DFT results

compound & symmetry & case & functional & remark & result \\
\hline
Ru2Al3 & I4/mmm & Br migration by the interstitial mechanism, at the highest saddle for diffusion within the (001) plane, Br next to 5 Al and 1 Ru, host Ru displaced off the lattice sites & r2SCAN & - & Bader charge of Br -1.24 e; Bader volume of Br 18.8 Å³ \\
(111) surface of iridium with 25% of its fcc hollows occupied by oxygen in a 2×2 superstructure & - & Br atom (in Br2Si; bonded to Si, and to Ir of the surface) of reacted SiBr4 (split into Br2Si (on Ir and O) and 2 × Br (on Ir)), adsorbate coverage of 0.98 per nm² & r²SCAN on r²SCAN+rVV10 geometries & other products may be lower & Bader charge of Br (ground state) -0.45 e; Bader charge of Br (with the core hole, counting its charge) 0.03 e; adsorbate's gain of Bader electrons with the core hole (which overstates the charge transfer) 0.75 \\